With r2SCAN, we obtain for Zr3NiRhIrAl3 [P-6] a quadrupole coupling size (Al) of 3.14 MHz and a highest NQR line (Al) of 0.894 MHz.

Calculations on orthorhombic MgRhZn [Amm2, #38] with r2SCAN yield a formation energy of -0.45 eV per atom.

With r2SCAN, we obtain for Ta3V8Sn [P3m1] a nearest neighbours (V–V) of 2.47 Å, a nearest neighbours (Ta–V) of 2.89 Å and a nearest neighbours (V–Sn) of 2.96 Å.

Calculations on Sr4Pt3Si [Pmm2] with r2SCAN yield a mean Bader charge (Sr) of 1.35 e, a mean Bader charge (Pt) of -1.65 e and a mean Bader charge (Si) of -0.43 e.

With r2SCAN, we obtain for tetragonal Y5Ga2B8 [P4/mbm, #127] an absorption of a small sphere in water (400 to 700 nm) of 19 μm²/μm³ and an absorption of a small sphere in water (700 to 1350 nm) of 6.9 μm²/μm³.

Calculations on orthorhombic ZrNiB4 [Cmmm, #65] with r2SCAN yield a permittivity at 633 nm (ε1) of 3.4 and a permittivity at 633 nm (ε2) of 16.

With r2SCAN, we obtain for Y2Sc3Ge4 [Pnma] a volume of 21.2 Å³ per atom.

With r2SCAN, we obtain for orthorhombic Ni5IrZn6 [Cmmm, #65] a computed band gap with spin-orbit coupling of 0.00 eV.

In the lab, In2Te3 (F-43m) shows a smallest direct gap of 1.14 eV (298 K). In the lab, In2Te3 (α, F-43m) shows a band gap of 1.1 eV (298 K). Calculations on In2Te3 [Cc] with HSE06 yield a computed least direct gap of 1.21 eV, a computed band gap with spin-orbit coupling of 1.02 eV and a computed least direct gap with spin-orbit coupling of 1.02 eV.

With r2SCAN+U shifted to the HSE06 gap, we obtain for trigonal TlFeW2O8 [P-3m1, #164] an onset of direct absorption at 1 per μm of 3.84 eV, a computed onset above band gap of 0.12 eV, an onset of direct absorption at 10 per μm of 3.94 eV, a direct absorption at 589 nm of 0.00 per μm and an efficiency of an ideal solar cell 0.5 μm thick by direct absorption of 0.2 %.

With r2SCAN, we obtain for rhombohedral LaCo2Ni [R3m, #160] a formation energy of -0.07 eV per atom.

With r2SCAN, we obtain for Ti2Cu2AuZn2 [R-3m] a nearest neighbours (Cu–Zn) of 2.47 Å, a nearest neighbours (Ti–Ti) of 2.50 Å and a nearest neighbours (Au–Zn) of 2.64 Å.